monoclinic (P21/c) HfO2 with La on 12.5% of the cation sites and compensating vacancies on 3.12% of the O sites, with the dopants clustered on neighbouring sites, Hf28La4O62 supercell, cell shape and volume relaxed to zero stress by DFT-r2SCAN (remark: not checked against measurements) → shortest pseudocubic lattice parameter 5.192 angstrom, pseudocubic lattice parameter b_pc, with a_pc ≤ b_pc ≤ c_pc 5.202 angstrom, longest pseudocubic axis 5.377 angstrom